Simulation summary

Cd2Zn8Te5SSe4 in Pm; GGA-PBEsol (remark: doubtful: it includes the strain energy of another functional's geometry); CdZn4S3Se2–CdZn4Te3Se2 mixing energy (Cm endmembers as reference) -0.400 meV per atom